DD-RSH-CAM gives interstitial Cr in h-BN (P63/mmc) a nearest-neighbour Cr–N distance, charge state +2 of 2.22 angstrom, a nearest-neighbour Cr–N distance, charge state +1 of 2.25 angstrom, a nearest-neighbour Cr–B distance, charge state 0 of 2.28 angstrom and a nearest-neighbour Cr–B distance, charge state -1 of 2.23 angstrom.

r2SCAN predicts that Cr incorporated on the Al sublattice (Cr_Al) in ordered In0.125Al0.875N (Cm) (ordered-alloy cell, site 4b, N coordination number 4, mean interatomic distance to these N atoms 1.89 Å) has a nearest-neighbour Cr–N distance, charge state +1 of 1.84 angstrom, an off-center displacement of Cr (charge state +1) of 0.02 angstrom, a nearest-neighbour Cr–N distance, charge state 0 of 1.93 angstrom, an off-center displacement of Cr (charge state 0) of 0.06 angstrom, a nearest-neighbour Cr–N distance, charge state -1 of 2.03 angstrom and an off-center displacement of Cr (charge state -1) of 0.14 angstrom.